DFT-PBEsol predicts that SrYPt₂Ga₂ (space group P3̄m1, no. 164) has a calculated band gap of 0.00 eV.
DD-PBE0 gives Mg4SSe3 (space group Pm-3m) (at 6 GPa) a calculated band gap of 3.04 eV.
vdW-DF-cx gives CsNaMg₂Sb₂ (space group P3̄m1, no. 164) (using the CsNaCd₂Sb₂ cell parameters) a calculated band gap of 1.19 eV.
DFT-HSE06 gives CaZnAsF (space group P4/nmm) a calculated band gap of 1.96 eV.
DFT-HSE06 predicts that Ca₃BPO₃ (space group P6₃/mmc, no. 194) has a calculated band gap of 3.30 eV.
DFT-HSE06 predicts that Cu₆SnWSe₄S₄ (space group Imm2, no. 44) has a calculated band gap of 1.40 eV.
DFT-HSE06 gives InAl4P4As (space group R3m) a calculated band gap of 1.91 eV.
DFT-r2SCAN predicts that ZnGeS3 (space group R-3) has a calculated band gap of 1.32 eV.